{"compound": "symmetric [1-10] tilt grain boundary on the (112) plane of C11b MoSi₂ containing W in place of Si", "system": "1.22 solutes per nm² of boundary", "method": "r2SCAN", "remark": "not checked against measurements", "segregation energy from the same sort of site in bulk MoSi2 (negative if bound) (most stable site) [eV]": -2.52}